bare Ru(0001) versus methylated amorphous SiO2 (a model of SiOCH), with 2.8 Si-CH3 and 1.4 OH per nm², initial uptake of tricarbonyl(trimethylenemethane)ruthenium after the inhibitor C6H6 (100 Pa; a full layer wherever it stays), precursor at 10 Pa by transition-state theory on optB88-vdW//r2SCAN+rVV10 (no better than guessing on published processes) (remark: r2SCAN+rVV10 missed its lab check on sticking probabilities; first steps on ideal surfaces, not a film's selectivity; one patch of a glass that a learned potential made; the slab may have a lower form; this approach missed its lab check on selectivity; uptake on Ru(0001) is rough; uptake on SiOCH may be too low) => log10 of the uptake rate ratio of Ru(0001) to SiOCH at 150 °C -2.1